Calculated properties

We ran r2SCAN on ZrSc2N2Se (P-3m1) and found that its net magnetic moment is 0.00 μB per atom.

When ScAgBaTe3 (Pnma) is calculated with r2SCAN, the net magnetic moment is 0.00 μB per atom.